With PBEsol ΔSCF on r2SCAN+rVV10 geometries, we obtain for a surface Co atom (bonded to H and 9 Co, and to Si of the adsorbate; 0.1 Å above the adsorbate-free surface's top heavy atom; one of 3 alike) beside reacted SiH3Cl (split into ClH2Si (on Co) and H (on Co)) on clean Co(0001) surface (at a coverage of 1.19/nm²) (remark: its lab check passed, but had no case like this; other products may be lower; about the mean of a spin-split line) a Co 2p3/2 core-level shift with respect to the substrate line of 0.00 eV.